Calculated properties

Within LDA, CaCdBr2 (R-3m) (remark: without LO-TO splitting) is found to have a maximum zone-center phonon frequency (no LO-TO splitting) of 252 cm^-1.
Ti2MoAl (Fm-3m) was studied in PBEsol+DMFT, where its largest lasting magnetic moment of any d shell in the paramagnetic regime equals 0.123 μB, its largest instantaneous d-shell moment m_inst equals 1.665 μB and its quasiparticle mass enhancement equals 1.148.
monoclinic SnHgTeSe (Cm, No. 8) was studied in r²SCAN, where its Sn-site bond length averaged over the 4 nearest neighbours equals 2.934 Å.
Within GGA-PBEsol, rhombohedral CsRb₂AsF₆ (R3, No. 146) is found to have a static relative permittivity of 10.8.
Within GGA-PBEsol, monoclinic InAl₂PSb₂ (Cm, No. 8) is found to have a DOS near EF (about ±0.4 eV) of 0.070 states/eV per atom.
Within PBE0, Al5P2As2Sb (R3m) is found to have a mean atomic volume of 23.1 Å3/atom.
Within GGA-PBEsol, LT-TiPtGe (+1.5% biaxial strain in the (110) plane) is found to have a total energy per atom referenced to zero strain of 6.096 meV per atom and a ⟨σ∥⟩ (tension positive) of 3.939 GPa.
Within r²SCAN+rVV10, NaAlGeO4 (I-4) is found to have a mean atomic volume of 13.7 Å3/atom.